We ran DFT-PBEsol on monoclinic Li2CdTe2 (space group P21/m) (at 0.5 gigapascals) and found that its reciprocal of the direction-averaged inverse hole effective mass is 0.339 m0.
We ran MS2 on Ba3GeO5 (space group P-43m) (remark: doubtful) and found that its reciprocal of the direction-averaged inverse hole effective mass is 1.032 m0.